DFT results

CeRu₂SiC (Cmcm) | HSE06 hybrid DFT | theoretical band-gap energy: 0.00 eV
LaUPu2O8 (Pmmm) | r²SCAN+U | largest local spin moment inside an integration sphere: 3.61 μB
Y4Ru3Ga (P4/mmm) | r2SCAN meta-GGA | average Bader charge of Y: 1.52 e | average Bader charge of Ru: -1.66 e | average Bader charge of Ga: -1.10 e
hcp Kr | r²SCAN+rVV10 | energy separation between the two highest valence bands: 0.00 eV
Ba₁₂Cu₅In (Immm) | r2SCAN meta-GGA | formation enthalpy: -0.04 eV per atom
In₃SnTe₄ (I4/mmm) | r²SCAN+rVV10 | σ_abs/V for a small spherical nanoparticle in water at λ = 400–700 nm: 12 μm²/μm³ | σ_abs/V for a small spherical nanoparticle in water at λ = 700–1350 nm: 9.1 μm²/μm³
C₈H₄Cl₁₂CuN₆ (P1̄) | HSE06 hybrid DFT | theoretical band-gap energy: 3.84 eV
CsGa(SO4)2 (P-3) | r2SCAN meta-GGA | V/N: 14.9 Å^3/atom
Y2MgRh4Ga3 (P-4m2) | r2SCAN meta-GGA | reflectivity for light of wavelength 450 nm: 58 % | reflectivity for light of wavelength 550 nm: 55 % | reflectivity for light of wavelength 633 nm: 56 % | reflectivity for light of wavelength 650 nm: 57 %
NaYbSiO₄ (Pnma) | r2SCAN meta-GGA | site-projected magnetic moment of Yb: 0.95 μB
KAcSnS4 (P21/m) | r²SCAN + spin-orbit coupling | spin-orbit-induced spin splitting in the valence band: 0.00 meV | spin-splitting parameter α of the valence band: 0.00 eV Å | conduction-band spin splitting: 0.00 meV | CB spin-splitting coefficient α: 0.00 eV Å
V₅Pt (C2/m) | r2SCAN meta-GGA | DOS at the Fermi level (SOC included): 0.64 per eV per atom | cohesive energy including spin-orbit coupling: 5.04 eV per atom